Simulation summary

compound, symmetry, method, remark, result
NaRhS2, P-3m1, LDA, -, hole eff. mass (directional harmonic avg.) 1.261 m₀; Voigt–Reuss–Hill shear modulus 39.37 GPa; VRH-averaged elastic modulus E 101.1 GPa; c11 160.7 GPa; c12 61.68 GPa
C2Cl4N3As, "Cmcm, #63", r2SCAN, doubtful, hole eff. mass (directional harmonic avg.) 1.927 m₀